First-principles data

We ran HSE06 with spin-orbit coupling on SnC2NH8I2Br (P1, #1) and found that its conduction-band-edge spin splitting calculated with HSE06 is 111 meV, its linear spin-splitting coefficient at the conduction band minimum (HSE06) is 1.53 eV Å, its HSE06 Rashba fraction of the CBM spin texture is 63 %, its single-axis share of the spin texture at the conduction band minimum in HSE06 is 92 %, its overall uniaxial spin fraction at the conduction band minimum in HSE06 is 89 % and its valley splitting at the valence band maximum (HSE06) is 0.000 meV. We ran HSE06 with spin-orbit coupling on lead cyanamide (R-3m, #166) and found that its conduction-band-edge spin splitting calculated with HSE06 is 0.000 meV, its Eg (HSE06+SOC) is 1.66 eV, its valence-band-edge spin splitting calculated with HSE06 is 0.000 meV, its HSE06 k-linear spin-splitting coefficient at the VBM is 0.00 eV Å, its linear spin-splitting coefficient at the conduction band minimum (HSE06) is 0.00 eV Å and its offset of the smallest direct gap above the band gap from the HSE06 hybrid functional with spin-orbit interaction is 1.08 eV. We ran HSE06 with spin-orbit coupling on K4Sr3BiC4O12SeF3 (Pmm2, #25) and found that its conduction-band-edge spin splitting calculated with HSE06 is 2078 meV, its linear spin-splitting coefficient at the conduction band minimum (HSE06) is 6.79 eV Å, its HSE06 Rashba fraction of the CBM spin texture is 0.00 %, its valley splitting at the valence band maximum (HSE06) is 0.000 meV and its offset of the smallest direct gap above the band gap from the HSE06 hybrid functional with spin-orbit interaction is 0.11 eV. When Pd2Rb4PoSe2S (Pmm2, #25) is calculated with HSE06 with spin-orbit coupling, the conduction-band-edge spin splitting calculated with HSE06 is 306 meV, the Eg (HSE06+SOC) is 0.75 eV, the valence-band-edge spin splitting calculated with HSE06 is 429 meV, the offset of the smallest direct gap above the band gap from the HSE06 hybrid functional with spin-orbit interaction is 0.76 eV and the valley splitting at the valence band maximum (HSE06) is 429 meV. We ran HSE06 with spin-orbit coupling on Pd3Na6TeS5 (Cm, #8) and found that its conduction-band-edge spin splitting calculated with HSE06 is 5 meV, its valley splitting at the valence band maximum (HSE06) is 0.000 meV and its offset of the smallest direct gap above the band gap from the HSE06 hybrid functional with spin-orbit interaction is 1.04 eV. We ran HSE06 with spin-orbit coupling on nitronium hexafluoroantimonate (Cmmm, #65) and found that its conduction-band-edge spin splitting calculated with HSE06 is 0.000 meV, its Eg (HSE06+SOC) is 5.76 eV, its valence-band-edge spin splitting calculated with HSE06 is 0.000 meV, its HSE06 k-linear spin-splitting coefficient at the VBM is 0.00 eV Å, its linear spin-splitting coefficient at the conduction band minimum (HSE06) is 0.00 eV Å and its offset of the smallest direct gap above the band gap from the HSE06 hybrid functional with spin-orbit interaction is 0.06 eV. We ran HSE06 with spin-orbit coupling on K5Au(CN)4 (R3m) and found that its conduction-band-edge spin splitting calculated with HSE06 is 0.000 meV, its Eg (HSE06+SOC) is 2.88 eV, its valence-band-edge spin splitting calculated with HSE06 is 1 meV, its linear spin-splitting coefficient at the conduction band minimum (HSE06) is 0.02 eV Å, its offset of the smallest direct gap above the band gap from the HSE06 hybrid functional with spin-orbit interaction is 0.17 eV and its valley splitting at the valence band maximum (HSE06) is 1 meV. When Sb2As2Te5S (R3m, #160) is calculated with HSE06 with spin-orbit coupling, the conduction-band-edge spin splitting calculated with HSE06 is 196 meV, the linear spin-splitting coefficient at the conduction band minimum (HSE06) is 4.10 eV Å, the HSE06 Rashba fraction of the CBM spin texture is 100 %, the single-axis share of the spin texture at the conduction band minimum in HSE06 is 50 %, the overall uniaxial spin fraction at the conduction band minimum in HSE06 is 50 % and the valley splitting at the valence band maximum (HSE06) is 0.000 meV.